DFT results

Crystal, Space group, Functional, Volume [Å³/atom]
tetragonal Ca1 La5, P4/mmm, DFT (PBEsol), 35